Simulation summary

At the DFT-PBEsol level, rhombohedral ZnBe4S5 in #160 shows a hole effective mass (harmonic mean over directions) of 0.593 m_0. According to DFT-r2SCAN, rhombohedral ZnCd4Mg2Se7 in #160 has a hole effective mass (harmonic mean over directions) of 0.410 m_0. According to mTASK, rhombohedral Al2Ga3PAs4 in #160 has a hole effective mass (harmonic mean over directions) of 0.221 m_0. At the r²SCAN+SOC level, monoclinic GaInB3N5 in #8 shows a hole effective mass (harmonic mean over directions) of 0.870 m_0. According to optB86b-vdW+U, monoclinic HfZnSiO5 in #15 (remark: doubtful) has a hole effective mass (harmonic mean over directions) of 3.208 m_0. According to DFT-r2SCAN, orthorhombic MgBaS2 in #62 has a hole effective mass (harmonic mean over directions) of 0.794 m_0. At the DFT (LDA) level, tetragonal Rb2TeO4 (rubidium tellurate) in #139 shows a hole effective mass (harmonic mean over directions) of 2.265 m_0. According to DFT-r2SCAN, CsRbCaI4 in I4mm has a hole effective mass (harmonic mean over directions) of 1.711 m_0.